First-principles data

Task: estimate the HSE12s result for Mn4 Pt3 in No. 146 (under 10 GPa pressure) (remark: not the ground state).
Answer: density of states within about 0.2 eV of the Fermi level 0.370 states/eV per atom, spin polarisation near the Fermi level -30.69 % and largest spin moment on one atom 4.462 μB